At the HISS level, a (010)-oriented CaCs2ClI3 surface (Immm) (12.1 Å thick film) shows a calculated smallest direct gap of 5.199 eV.
According to r2SCAN, a (110)-oriented Al2CoFe surface (Fm-3m) (6.0 Å thick film) has a density of states within about 0.2 eV of the Fermi level of 0.646 states/eV per atom, a spin polarisation near the Fermi level of -38.32 % and a largest spin moment on one atom of 2.499 μB.